DFT results

Ti₇V₃Si₆ [No. 189], Nb_V defect, site fraction 1/6 / DFT (r2SCAN) (remark: doubtful) / net spin magnetisation per cell 4.229 μB
tetragonal BaTiO3 [P4mm], Sc substituting for Ti, 1 in 8 / DFT (r2SCAN) (remark: doubtful: the moment doesn't fit the electron count, so bands are partly filled on this k-mesh) / net spin magnetisation per cell 0.837 μB / largest on-site spin moment 0.067 μB
RbNbAsO₅Cl [No. 129], Zr_Nb defect, site fraction 1/4 / DFT (r2SCAN) / net spin magnetisation per cell 1 μB / largest on-site spin moment 0.485 μB
RbK₂TeH [No. 123], Br_Te defect, site fraction 1/8 / r2SCAN+rVV10 (remark: doubtful) / net spin magnetisation per cell 1 μB / largest on-site spin moment 0.036 μB
MgTl2ZnF6 [Fm-3m], Au substituting for Zn, 1 in 4 / TASK / net spin magnetisation per cell 0.982 μB / largest on-site spin moment 0.699 μB
wurtzite CdSe [P63mc], W substituting for Cd, 1 in 18 / r2SCAN+rVV10 (remark: doubtful) / net spin magnetisation per cell 0.250 μB / largest on-site spin moment 0.178 μB
Mg2Si [Fm-3m], Ni substituting for Mg, 1 in 16 / DFT (r2SCAN) (remark: doubtful) / net spin magnetisation per cell 0.296 μB / largest on-site spin moment 0.155 μB
AlNbO4 [I41md], Cd substituting for Al, 1 in 6 / r2SCAN+rVV10 / net spin magnetisation per cell 1 μB / largest on-site spin moment 0.708 μB